{"compound": "orthorhombic MgVO3", "space_group": "Cmcm", "method": "r2SCAN+U", "density [g/cm^3]": 2.95, "E_compound − E_competing phases [meV atom⁻¹]": -1}
{"compound": "K2Cu2GeSe4", "space_group": "Ibam", "system": "(110) surface", "method": "r2SCAN+rVV10", "remark": "about 0.5 eV more on a face of like energy", "ionization potential (semilocal DFT) [eV]": 3.95, "electron affinity at the semilocal level [eV]": 3.00}
{"compound": "monoclinic Al2TeSe2", "space_group": "Cc", "system": "(010) surface", "method": "r²SCAN", "surface formation energy [J m⁻²]": 0.33}
{"compound": "orthorhombic AgSc16Mo7O48", "space_group": "Fmmm", "system": "(100) surface", "method": "r²SCAN", "surface formation energy [J m⁻²]": 0.86}
{"compound": "Gd2C", "space_group": "R-3m", "method": "vdW-DF-cx", "enthalpy of formation [eV atom⁻¹]": -0.31}
{"compound": "tetragonal Y4Co3Ga16", "space_group": "P4/mmm", "method": "r²SCAN", "enthalpy of formation [eV atom⁻¹]": -0.51}
{"compound": "tetragonal Ho2MgGe2", "space_group": "P4/mbm", "method": "r²SCAN", "density [g/cm^3]": 7.60, "E_compound − E_competing phases [meV atom⁻¹]": -27, "N(E_F) [per eV per atom]": 0.25}
{"compound": "cubic Co7Pt", "space_group": "Fm-3m", "system": "(111) surface", "method": "RPBE", "DFT-RPBE adsorption energy E_ad of molecularly adsorbed N2 [eV]": -0.23}
{"compound": "wurtzite magnesium sulfide", "system": "(10-10) surface", "method": "r2SCAN+rVV10", "ionization potential (semilocal DFT) [eV]": 6.80, "electron affinity at the semilocal level [eV]": 2.66}
{"compound": "triclinic Mg15CdTa8N24", "space_group": "P1", "method": "r2SCANh", "enthalpy of formation [eV atom⁻¹]": -1.22}
{"compound": "Cr3Ni12Zn", "space_group": "P4/mmm", "method": "PBEsol", "remark": "the magnetic order is undecided", "magnetic moment [Bohr magnetons per atom]": 0.29}
{"compound": "orthorhombic KGe2N3", "space_group": "Cmc21", "method": "evGW0 from r2SCAN", "lowest direct quasiparticle bandgap at the evGW₀ level [eV]": 3.79}